DFT results

Compound	Symmetry	Case	Functional	Remark	Result
monoclinic Sc3InAl3N7	Cm, No. 8	Mg substituting for Sc (site 3 of 3), 1 in every 9 substituted	HSE	-	theoretical widest gap near the Fermi level 2.813 eV; theoretical gap between filled and empty levels 0.000 eV
tetragonal tristrontium silicate	I4/mcm, No. 140	La substituting for Sr (10-fold site), 1 in every 12 substituted	LDA	doubtful	net spin moment of the cell 0.002 μB; largest spin moment on one atom 0.000 μB